Computed values

r²SCAN+rVV10 predicts that the reaction Zn-O + HF → Zn-F + H-O of one molecule with one Zn-O bond in amorphous phase of ZnSnO3 (for one 1.93 Å bond taken as typical, with O (coordinated to 3 Zn and 1 Sn, at 110°, 119° and 126° to the bond) displaced from the attacked Zn (4-fold coordinated by O)) (remark: this method missed its lab check on reaction energies; a learned potential made the glass; other bonds change too; the search is unsure in glasses with a metal; the molecule falls apart with no barrier; the attacked bond doesn't fully break) has a ΔE_rxn (vs. free molecule + empty glass, negative = favourable) of -0.64 eV.
RPBE//rev-vdW-DF2 predicts that the splitting of surface-bound SiH4 into adsorbed SiH3 and one hydrogen adatom on the silicon-terminated (112) face of tetragonal MoSi2 precovered with 6.5 iodine atoms per square nanometer (surface cell area 1.24 nm²) (remark: not checked against measurements; the surface itself rearranges; the layer rearranges into a lower form than its reference; the layer has a lower arrangement that the search missed) has a Δ_rE for separately adsorbed species of 0.71 eV.
optB88-vdW//rev-vdW-DF2 gives Co/Si-terminated CoSi2(110): SiCl3OC(CH3)(CHC(CH3)(O))* -> SiCl2OC(CH3)(CHC(CH3)(O))* + Cl* (remark: not checked against measurements; a lower, chelated state may have been missed) a Δ_rE for separately adsorbed species of -0.76 eV.
r²SCAN+rVV10 predicts that the reaction SiH2Cl* → SiHCl* + H* (decomposition of an adsorbed fragment; the group's H moves to a surface Ge atom that is two bonds from its site, and its Si atom bonds to a surface Ge atom that is two bonds from its site) at the two atoms of one dimer (Ge-SiH2Cl and Ge-Cl) on otherwise clean Ge(001)-2×1, strained by −3.0% in its plane (2.41 nm² cell) (remark: not checked against measurements; a state with two lone dangling bonds may have a lower, spin-polarized form) has a Δ_rE of 0.06 eV.